Simulation summary

compound; space group; system; functional; result
ZnSnSSe; P63mc; -; HSE; calculated band gap 1.26 eV
HgZn2SeTe2; P3m1; -; PET-OMat-S (machine-learned potential); volume 30.0 Å3/atom
C3 Si2; #74; under biaxial strain of +2.4% in the (010) plane, other dimensions fixed; GFN1-xTB (tight binding); "strain energy 27.90 meV/atom; mean biaxial stress (tension positive) 15.52 GPa"
Al2 As1 Ga1 P2; #107; -; revTPSS; calculated band gap 0.00 eV
SnV2O6; C2/c; -; PET-OMat-S (machine-learned potential); lowest Γ-point phonon frequency excluding acoustic modes (imaginary reported as negative) 72.24 cm^-1
MgLa2Zn3; P4/mmm; -; r²SCAN; volume 23.2 Å3/atom
Ag1 O4 Re1; #110; -; MVS; calculated lowest direct bandgap 2.940 eV
Al3 In1 S1 Te5; #8; -; HSE; effective mass of electrons 0.31 mₑ